First-principles data

With r2SCAN meta-GGA, we obtain for the (110) surface of Zr2PdAl (P4/mmm) (4.2 Å film) a workfunction of 3.74 eV.
With optPBE-vdW, we obtain for a (101) thin film of Pd$_{4}$Ag$_{3}$ (about 8 Å thick ({771} on the underlying cubic axes)) a workfunction of 4.84 eV.
Calculations on the (10$\bar{1}$0) surface plane of CaCu$_{2}$Al (P6$_{3}$/mmc, #194) (7.3 Å film) with r2SCAN meta-GGA yield a workfunction of 3.11 eV.
With HSE06 hybrid DFT, we obtain for the (100) surface plane of MoPtNi$_{2}$ (I4/mmm, #139) (5.6 Å film) a workfunction of 4.67 eV.
With v2-sregTM, we obtain for a (100) thin film of ZrNb$_{2}$C$_{2}$ (about 10 Å thick (on the ordered crystal's own axes)) a workfunction of 3.50 eV.
With r2SCAN+D3(BJ), we obtain for the (110) surface of TiPdSi (Pnma) (8.0 Å film) a workfunction of 4.06 eV.
Calculations on the (001) surface plane of Ag$_{2}$PO$_{4}$ (Fddd, #70) (11.8 Å film) with r2SCAN meta-GGA yield a workfunction of 6.95 eV.
With DFT (PBEsol), we obtain for the (010) surface plane of Sr$_{3}$Al$_{2}$Ge$_{2}$ (Immm, #71) (7.2 Å film) a workfunction of 3.31 eV.
With r2SCAN meta-GGA, we obtain for the (010) surface plane of Sr$_{2}$Ag$_{2}$Ga (C2/c, #15) (12.1 Å film) a workfunction of 2.88 eV.
With r2SCAN+rVV10, we obtain for the (001) surface plane of Co$_{3}$Si (Cmcm, #63) (10.9 Å film) a workfunction of 4.91 eV.
Calculations on the (10$\bar{1}$0) surface plane of Pt$_{2}$Pd$_{7}$ (P$\bar{6}$2m, #189) (6.6 Å film) with HISS yield a workfunction of 5.69 eV.
Calculations on a (100) thin film of CaPdAgSi$_{2}$ (about 10 Å thick, with Cd for the outermost Ag) with DFT (PBEsol) yield a workfunction of 4.27 eV.
Calculations on the (100) surface plane of BaZrIr (P4/nmm, #129) (9.3 Å film) with HSE06 hybrid DFT yield a workfunction of 2.58 eV.
Calculations on the (001) surface plane of Ru$_{4}$Ir$_{4}$Ni (I4/mmm, #139) (5.6 Å film) with DFT (PBEsol) yield a workfunction of 5.23 eV.
With r2SCAN meta-GGA, we obtain for the (100) surface plane of Mn$_{2}$Zr$_{2}$CGe$_{2}$ (I4/mmm, #139) (7.6 Å film) a workfunction of 4.04 eV.
With r2SCAN+D3(BJ), we obtain for the (101) surface of IrO2 (P42/mnm) (7.7 Å film) a workfunction of 5.28 eV.
Calculations on the (110) surface plane of CaNiGa$_{2}$ (Cmcm, #63) (11.2 Å film) with HSE06 hybrid DFT yield a workfunction of 4.46 eV.
Calculations on the (100) surface plane of Ag$_{2}$Zn$_{8}$Ga (C2/m, #12) (20.1 Å film) with HSE06 hybrid DFT yield a workfunction of 4.13 eV.
Calculations on an ultrathin sheet of Mo₄ReS₈Se₂ (Cm) (2 layers) with optB86b-vdW yield a workfunction of 4.25 eV.
Calculations on an ultrathin sheet of FeCoTe₄ (P2/m) (1 layer) with r2SCAN meta-GGA yield a workfunction of 4.91 eV.
With r2SCAN meta-GGA, we obtain for a (001) thin film of SrNi$_{2}$Ga$_{2}$ (about 9 Å thick (on the ordered crystal's own axes)) a workfunction of 3.56 eV.
With WC, we obtain for the (100) surface plane of Mg$_{2}$YAu$_{2}$ (I4/mmm, #139) (6.1 Å film) a workfunction of 3.17 eV.
Calculations on the (100) surface plane of CoSn$_{4}$ (P4/nbm, #125) (6.2 Å film) with r2SCAN+SOC yield a workfunction of 4.46 eV.
Calculations on the (010) surface of CoPt5 (Cmmm) (17.4 Å film) with DFT (PBEsol) yield a workfunction of 5.63 eV.